First-principles data

Formula & Symmetry & System & Theory & Remark & Solution energy (against bulk Ge) [eV] \\
\hline
TiSi2 & Cmcm & interstitial Ge & PBEsol on r²SCAN geometries & not checked against measurements; it pushes an atom of Si off its site & 4.65 \\